Calculated properties

compound & symmetry & system & functional & remark & result \\
\hline
HfSiO4 & I41/amd & Zn on Hf's site, net spin 1 μB at charge -1 and 0 μB at charge -2 & r2SCAN meta-GGA & one charge is never the lowest (negative U); less sure for a partly filled level; such energies were too low in their lab check & vertical emission energy for radiative capture of an electron by the defect in charge state -1 4.94 eV; vertical optical transition energy for hole ionization at q = -1 1.06 eV \\
amorphous Ga2O3 & - & O atom (bonded to 3 Ga; 3.83 Å from the defect) at interstitial H (charge -1; as H on metal; nearest metals Ga at 1.6 Å, Ga at 1.8 Å, Ga at 3.3 Å, Ga at 3.3 Å and Ga at 3.4 Å) & r2SCAN meta-GGA & such values missed their lab check; a learned potential made the glass; usually not the lowest form at this charge & oxygen-17 quadrupolar coupling C_Q 4.50 MHz; η$_Q$ 0.54 \\